DFT results

Formula  Symmetry  Theory  Result
Ba₄HgI₂Pt  P2/m  r2SCAN+rVV10  Hg spin moment magnitude (with SOC) 0.14 μ_B
Au₂In₂Pd  R3̄m  r2SCAN  NN Pd–In separation 2.83 angstrom; closest Au–Au contact distance 2.86 angstrom
CaFe2CmO6  P-1  r2SCAN+U  n(Fe 3d) per atom summed over filled states 5.6; occupied Fe 3d band center relative to the valence band maximum -6.10 eV; occupation number n_6d per Cm atom 1.2; centroid of the occupied Cm 6d PDOS (VBM set to zero) -3.55 eV; occupation number n_5f per Cm atom 7.1; centroid of the occupied Cm 5f PDOS (VBM set to zero) -1.11 eV
C₁₆H₁₀N₂OS  P1̄  r2SCAN+rVV10  mean C Bader volume 10.5 Å^3; mean H Bader volume 6.2 Å^3; mean O Bader volume 14.8 Å^3; mean N Bader volume 17.1 Å^3; mean S Bader volume 25.5 Å^3
HO₅PU  Cmce  HSE06  computed energy band gap 3.3 eV
Ba₄GdO₁₂Pd₃  C2/m  r2SCAN  Ba 5d partial density of states at the Fermi level per eV per Ba atom 0.064; Gd 5d partial density of states at the Fermi level per eV per Gd atom 0.021; Gd 4f partial density of states at the Fermi level per eV per Gd atom 0.16; Pd 4d partial density of states at the Fermi level per eV per Pd atom 0.79; O 2p partial density of states at the Fermi level per eV per O atom 0.44
CoO₄Ru  P2₁/c  r2SCAN+U  elastic constant C46 -40.5 GPa
KTlHgF6  P312  HSE06  computed energy band gap 4.2 eV